DFT results

We ran B3LYP-D4/C-PCM on the third transition state in the aqueous cleavage of the Si-Ge bond of SiH(GeH<sub>3</sub>)(OH)-GeH<sub>3</sub> (a cluster model of SiGe) by HF<sub>2</sub>⁻ with NH<sub>4</sub>⁺ (3 further explicit waters, etchant at 1 mol/L, its parts already together, associative path; at this point: 3 H transfers) and found that its interatomic distance r(Si-Ge) for the bond to the departing group is 4.125 Å and its absolute value of the imaginary frequency is 1112 cm-1.

We ran B3LYP-D4/C-PCM on the first transition state in the aqueous cleavage of the Si-Ge bond of Si(OH)-Ge at a corner of a ten-atom cage cut from silicon and capped with H, as on a (111) face, with Si elsewhere (a cluster model of SiGe) by water (3 further explicit waters, in pure water, direct path with no adduct; at this point: Si-O forms, Si-Ge breaks and H transfer) and found that its interatomic distance r(Si-Ge) for the bond to the departing group is 2.782 Å, its absolute value of the imaginary frequency is 581 cm-1, its silicon–oxygen separation along the forming bond is 1.838 Å and its bond angle between the attacking and departing groups is 176 deg.

When the second saddle point along the reaction path for Si–Ge bond rupture by HF in water-solvated Si(OH)<sub>3</sub>-Ge(GeH<sub>3</sub>)<sub>3</sub> (cluster model for SiGe) (3 further explicit waters, etchant at 1 mol/L, associative path; at this point: Si-Ge breaks) is calculated with B3LYP-D4/C-PCM, the interatomic distance r(Si-Ge) for the bond to the departing group is 2.935 Å and the absolute value of the imaginary frequency is 60 cm-1.

We ran B3LYP-D4/C-PCM on the initial intermediate of water attack on the Si-Ge bond in Si(OH)<sub>3</sub>-Ge(GeH<sub>3</sub>)<sub>3</sub>, a cluster model for SiGe, in aqueous solution (3 further explicit waters, in pure water, associative path; at this point: adduct) and found that its interatomic distance r(Si-Ge) for the bond to the departing group is 2.407 Å.

When transition state 1 of the Si(GeH<sub>3</sub>)(OH)<sub>2</sub>-GeH<sub>3</sub> + HF<sub>2</sub>⁻ reaction in water (Si–Ge scission, cluster model of SiGe) (6 further explicit waters, etchant at 1 mol/L, associative path; at this point: Si-F forms) is calculated with B3LYP-D4/C-PCM, the interatomic distance r(Si-Ge) for the bond to the departing group is 2.389 Å, the absolute value of the imaginary frequency is 88 cm-1, the silicon–fluorine separation along the forming bond is 2.212 Å and the bond angle between the attacking and departing groups is 79 deg.

We ran B3LYP-D4/C-PCM on intermediate 2 of the SiH<sub>2</sub>(GeH<sub>3</sub>)-GeH<sub>3</sub> + OH⁻ reaction in water (Si–Ge scission, cluster model of SiGe) (no further explicit waters, etchant at 1 mol/L, associative path; at this point: with the bond broken and a new group on the center) and found that its interatomic distance r(Si-Ge) for the bond to the departing group is 4.134 Å, its new Si–O bond length is 1.659 Å and its bond angle between the newly attached and departing groups is 50 deg.

We ran B3LYP-D4/C-PCM on TS-1 of the aqueous oxidation of the Si–Ge bond of SiH<sub>2</sub>(GeH<sub>3</sub>)–GeH<sub>3</sub> (cluster representing SiGe) by H<sub>2</sub>O<sub>2</sub> (6 further explicit waters, etchant at 1 mol/L, multistep oxidation; at this point: Si-O forms and H transfer) and found that its interatomic distance r(Si-Ge) for the bond to the departing group is 2.402 Å, its absolute value of the imaginary frequency is 64 cm-1, its silicon–oxygen separation along the forming bond is 2.033 Å and its bond angle between the attacking and departing groups is 85 deg.

When the second transition state in the aqueous oxidation of the Si-Ge bond of Si(OH)3-Ge(GeH3)3 (a cluster model of SiGe) by H2O2 (3 further explicit waters, etchant at 1 mol/L, multistep oxidation; at this point: Ge-O forms, Si-Ge breaks, O-O breaks and H transfer) is calculated with B3LYP-D4/C-PCM, the interatomic distance r(Si-Ge) for the bond to the departing group is 2.540 Å and the absolute value of the imaginary frequency is 159 cm-1.